Simulation summary

| Formula | Case | Theory | Remark | Result |
|---|---|---|---|---|
| hydroxylated α-Al$_2$O$_3$(0001) with 15.3 bridging OH/nm² | reaction (O)2Al(OiPr)* + H2O → (O)2Al(OH)* + iPrOH (co-reactant's ligand exchange; following O-H* + AlMe2(OiPr) → O-AlMe(OiPr)* + CH4 and then O-H* + O-AlMe(OiPr)* → (O)2Al(OiPr)* + CH4; the grafted Al is bonded to two O and one OH of the surface), 1.37 nm² cell | transition-state theory on HSE06-D3(BJ)//r²SCAN+rVV10 | r2SCAN+rVV10 missed its lab check on barriers; the products lie above the transition state | log10 of the number of barrier crossings per second per free site from the gas at 1 Torr, 100 °C 0.0; log10 of the number of barrier crossings per second per free site from the gas at 1 Torr, 200 °C 0.4; log10 of the number of barrier crossings per second per free site from the gas at 1 Torr, 300 °C 0.6; log10 of the number of barrier crossings per second per free site from the gas at 1 Torr, 400 °C 0.8; log10 of the surface reaction rate constant in s⁻¹, starting from the adsorbed state, at 100 °C 2.1; log10 of the surface reaction rate constant in s⁻¹, starting from the adsorbed state, at 200 °C 4.3 |
| H-covered Ge(110) | reaction Si2H6(g) + H* → Si2H5* + H2(g) (exchange with a surface group; the molecule's Si atom gives one of its own H atoms to the leaving group, and takes the surface's) at a surface Ge atom, 1.36 nm² cell | transition-state theory on HSE06-D3(BJ)//r²SCAN+rVV10 | not checked against measurements | log10 of the number of barrier crossings per second per free site from the gas at 1 Torr, 300 °C -12.0; log10 of the number of barrier crossings per second per free site from the gas at 1 Torr, 400 °C -9.6; log10 of the number of barrier crossings per second per free site from the gas at 1 Torr, 500 °C -7.8; log10 of the surface reaction rate constant in s⁻¹, starting from the adsorbed state, at 300 °C -4.8; log10 of the surface reaction rate constant in s⁻¹, starting from the adsorbed state, at 400 °C -2.1; log10 of the surface reaction rate constant in s⁻¹, starting from the adsorbed state, at 500 °C -0.1 |
| H-terminated 4H-SiC(000$\bar{1}$) (one H per surface C atom) | etch step (*Si)3CH + HF(g) → (*Si)3CF + H2(g) (HF replacing H), 0.98 nm² cell | transition-state theory on rev-vdW-DF2//r²SCAN+rVV10 | r2SCAN+rVV10 missed its lab check on barriers; on the hexagonally stacked one of this polytype's two terraces | decadic logarithm of the barrier-crossing frequency per vacant site in s⁻¹ from the gas at 1 Torr and 25 °C -52.6; decadic logarithm of the barrier-crossing frequency per vacant site in s⁻¹ from the gas at 1 Torr and 250 °C -28.3; decadic logarithm of the barrier-crossing frequency per vacant site in s⁻¹ from the gas at 1 Torr and 600 °C -15.2; log10 k (k in s⁻¹, reaction from the adsorbed state, 25 °C) -46.3 |
| ZnF$_2$ (110) with one ZnF$_2$ unit added | ligand transfer F* + SiCl4 → Cl* + SiFCl3, which hands Cl to the added Zn atom (originally bonded to 5 F), 1.65 nm² cell | transition-state theory on rev-vdW-DF2//r²SCAN+rVV10 | r2SCAN+rVV10 missed its lab check on barriers; a barrierless path may exist | common logarithm of the reaction frequency per free site in s⁻¹ at 350 °C, gas supplied at 1 Torr 4.4; log10 of the surface reaction rate constant in s⁻¹ at 150 °C, from the adsorbed state 10.7; log10 of the surface reaction rate constant in s⁻¹ at 250 °C, from the adsorbed state 11.0; log10 of the surface reaction rate constant in s⁻¹ at 350 °C, from the adsorbed state 11.1 |